Computed values

When HfZrPt$_2$ [P4mm] is calculated with r2SCAN, the C$_{33}$ is 221.5 GPa, the C$_{44}$ is 36.17 GPa, the Poisson's ratio (Hill) is 0.353, the polycrystalline P-wave velocity is 3.785 km s⁻¹, the aggregate shear-wave velocity V$_S$ is 1.805 km s⁻¹ and the θ$_D$ from the mean sound velocity is 226.0 K.
We ran r²SCAN+D3(BJ) on HfZrTiS2Se4 [P-1] and found that its ΔH$_{mix}$ relative to Hf$_2$TiS$_2$Se$_4$ (C2/m) and Zr$_2$TiS$_2$Se$_4$ (C2/m) is 0.117 meV atom⁻¹.
We ran SCAN+rVV10 on a (11-20)-oriented surface of Sc$_2$PAs [R-3m] (9.4 Å thick film) and found that its work function Φ is 4.37 eV.
When SnGeSSe [Pm] is calculated with rev-vdW-DF2, the lattice constant a is 4.434 Å, the b-axis lattice constant is 3.941 Å and the c is 22.20 Å.